Simulation summary

Task: estimate the RPBE//rev-vdW-DF2 result for CH3OH(ads) on Ru(0001) with an initial EtCp coverage of 1.9 per nm² (1.59 nm² cell) (remark: the same calculation in rev-vdW-DF2 missed its lab check on clean surfaces; the clean surface's cell may differ in width; it binds differently on the clean surface).
Answer: change in adsorption energy from the clean surface (positive if weaker) 0.14 eV

Q: What does RPBE//rev-vdW-DF2 give for atomic H adsorbed on Mo(110) precovered with 1.7 PhEt per nm² (1.75 nm² cell, PhEt: ethylbenzene) (remark: the same calculation in rev-vdW-DF2 missed its lab check on clean surfaces; the search may have missed a lower arrangement of the layer; the clean surface's cell may differ in width)?
A: The change in adsorption energy from the clean surface (positive if weaker) is 0.03 eV.